Crystal; Symmetry; System; Method; Remark; Result
8-layer stack of H-MoTe2 in AbA BcB CaC AbA BcB CaC AbA BcB stacking; -; sites lettered from the bottom, anions in capitals; rev-vdW-DF2; not checked against measurements; "in-plane lattice parameter a constrained to the monolayer value 3.523 Å; binding energy per pair of adjacent layers 22.88 meV/Å²; electrostatic potential difference (vacuum above minus vacuum below) -407.0 mV; perpendicular 2D polarization P_⊥ (positive from bottom to top) -3.604 pC/m"
uncovered (111) face of rhodium; -; "C atom (in C2H5Ga; bonded to 2 H, C and Ga) of reacted GaEt3 (split into C2H5Ga (on Rh) and 2 × C2H5 (on Rh)), coverage 1.01 per nm²"; PBEsol ΔSCF on r²SCAN+rVV10 geometries; "not checked against measurements; other products may be lower"; core-level C 1s binding-energy shift (relative to C bonded to 2 H, C and Ga in gaseous GaEt3, after adding the adsorbate-free surface's work function) -0.34 eV
single gas-phase pair of neutral Kr and Ir atoms; -; lowest electronic state found, relative to the separate atoms; scalar-relativistic LDA; "not checked against measurements; lacks spin-orbit coupling, which matters here"; "interaction energy at a separation of 1.8 Å 4.285 eV; interaction energy at a separation of 2 Å 0.723 eV; interaction energy at a separation of 2.2 Å -0.323 eV; interaction energy at a separation of 2.4 Å -0.366 eV; interaction energy at a separation of 2.6 Å -0.317 eV; interaction energy at a separation of 2.8 Å -0.333 eV"
bulk YF3; Pnma; etch reaction YF3(s) + HCl(g) → YF2Cl(g) + HF(g); RPBE//r²SCAN+rVV10; only r2SCAN+rVV10 has a lab check's verdict; ΔE_rxn per atom removed (overall reaction) 2.67 eV
clean AlN(0001) with a 2×2 Al-adatom reconstruction; -; "reaction C3H8(g) → CH(CH3)2* + H* (dissociative adsorption; CH(CH3)2 goes to the Al rest atom and H to the Al adatom) at an adatom and the nearest rest atom (bare Al and bare Al), 1.00 nm² cell"; r²SCAN+rVV10; -; "change in activation energy on including ZPE, with the adsorbed state as the initial state -0.20 eV; difference in zero-point energy between the transition state and the separated reactants -0.19 eV; change in zero-point energy on adsorption, before reaction 0.01 eV; difference in zero-point energy between the product and the separated reactants (product minus reactants) -0.09 eV"
In1 N1; P63mc; substitutional Zn on the In site at the (10-10) IDB*, charge -1; r²SCAN; not checked against measurements; ΔE_seg (site adjacent to the fault plane, nearest position, negative = segregation favored) -0.060 eV
bare Ir(111); -; "surface Ir atom (bonded to 9 Ir, and to N of the adsorbate; 0.1 Å above the adsorbate-free surface's top heavy atom; one of 3 alike) beside intact adsorbed NH, coverage 0.98 per nm²"; PBEsol ΔSCF on r²SCAN+rVV10 geometries; -; "Ir 4f7/2 XPS peak position on a Fermi-referenced binding-energy scale calibrated with one measured line 60.61 eV; Ir 4f7/2 binding energy shift relative to the substrate peak -0.20 eV"
Ga1 In1 O4 Zn1; R3m; Mg substitutional on Zn, ordered model, neutral, 1e20 defects/cm³; HSE06 (partly with r²SCAN force constants) + T-matrix and Boltzmann transport; "the same calculation in r2SCAN missed its lab check; the real, disordered material conducts heat much less well"; "average rate of phonon scattering by defects at 0.5 THz from bond-stiffness changes alone 0.00028 ns⁻¹; average rate of phonon scattering by defects at 1 THz from bond-stiffness changes alone 0.0043 ns⁻¹; average rate of phonon scattering by defects at 1.5 THz from bond-stiffness changes alone 0.028 ns⁻¹; average rate of phonon scattering by defects at 2 THz from bond-stiffness changes alone 0.11 ns⁻¹; average rate of phonon scattering by defects at 3 THz from bond-stiffness changes alone 2.8 ns⁻¹; average rate of phonon scattering by defects at 4 THz from bond-stiffness changes alone 4.5 ns⁻¹"
quartz (SiO2); P3221; oxygen–silicon divacancy, net spin 0 μB at charge +2 and 1 μB at charge +1, in a metastable form at charge +2; HISS; "a lower electronic state was found; it has rearranged away from the named sites; one charge is never the lowest (negative U); an unsure charge correction; such values missed their lab check"; "vertical photoluminescence energy for electron capture at charge +2 2.99 eV; vertical optical transition energy for hole ionization at q = +2 5.99 eV"
amorphous oxide with a metal composition of In:Ga:Zn = 2:1:2; -; "O atom (neighbours Ga at 1.84 Å (which has 3 O), In at 2.17 Å (6 O), Zn at 2.19 Å (5 O), In at 2.34 Å (6 O); 3.02 Å from the defect) at an O vacancy (charge +1; the missing O was bonded to 2 Ga and 1 Zn; nearest metals Ga at 1.7 Å, Zn at 2.0 Å, Ga at 2.3 Å, Zn at 3.0 Å and In at 3.1 Å)"; r²SCAN; "a learned potential made the glass; it may ionize in a larger cell; this form is never the stable one in HSE06"; "s-projected atomic spin population (PAW sphere) 0.006 electrons; spin-up minus spin-down p occupancy of the atom's PAW sphere 0.052 electrons"
fluorinated α-phase Al2O3(0001) with 15.3 F per square nanometre; -; reaction Al(NMe2)3* → Al vacancy + Al(NMe2)3(g) at a top Al atom (originally bonded to 3 O and 3 F), 1.37 nm² cell; r²SCAN+rVV10; "not checked against measurements; the last uptake includes an O atom's return to its site"; etch product desorption energy 1.12 eV
single O atom inserted into amorphous WSi2; -; in one cell, at the highest saddle of the easiest endless path, with nearby atoms Si 1.63, W 2.09, Si 2.14 Å away, without zero-point energy; PBEsol on rescaled r²SCAN geometries; "not checked against measurements; for H in metallic glasses such barriers are mostly above the measured ones; a learned potential made the glass"; "activation energy Q_p for permeation from gaseous triplet O2 on a per-atom basis -0.56 eV; E_a,diff 2.27 eV"
anatase TiO2; I41/amd; Au substitutional on Ti; r²SCAN; -; "Bader charge of the Au atom in charge state +1 1.81 e; Bader charge of the Au atom in charge state 0 1.62 e; Bader charge of the Au atom in charge state -1 1.30 e; Bader charge of the Au atom in charge state -3 0.50 e"
(0001) surface of β-Si3N4 bearing 6.0 NH2 and 6.0 NH per square nanometer; -; "band of the N-H stretch of hydrogen-bonded NH bonded to two Si (mixed with the N-H stretch of weakly hydrogen-bonded NH bonded to two Si; one mode per cell) at the reacting site after the step Mo(CO)6 → Mo(CO)5* + CO, 1.5 nm² cell"; rev-vdW-DF2; the product may have lower forms; average length of the stretching bonds 1.026 Å
Pt substituting for one Ti atom at a depth of 1.3 Å in Al-terminated γ-TiAl(110); -; indices of the four-atom cell; r²SCAN+rVV10 on rescaled rev-vdW-DF2 geometries; "the same calculation in rev-vdW-DF2 missed its lab check on pure metals; the slab may have a lower magnetic state"; "substitution energy of Pt for Ti relative to bulk Pt and bulk Ti -1.22 eV; energy of the impurity at this site relative to the same kind of site 4.2 Å deep (negative means more stable here) -0.37 eV"
Cl-covered Si(001)-2×1; -; reaction GeH2(g) + Cl* → GeH2Cl* (insertion in a surface bond) at a surface Ge atom next to Si, 2.36 nm² cell; transition-state theory on ωB97M-V//r²SCAN+rVV10 with a CCSD(T) cluster correction; "not checked against measurements; a barrierless path may exist"; "log10 of the rate constant in s⁻¹ from the adsorbed state at 800 °C 11.7; log10 of the rate constant in s⁻¹ from the adsorbed state at 1000 °C 11.8"